* Ga5PAs4 (Cm): DFT (r2SCAN) calculated max. energy gap near EF 1.192 eV, calculated E_gap (HOMO-LUMO) 1.192 eV [observed: GaP0.2As0.8 (alloy, F-43m): band gap = 1.67 eV (polycrystal, 1e+17 carriers per cm³, 300 K, direct, electroreflectance)]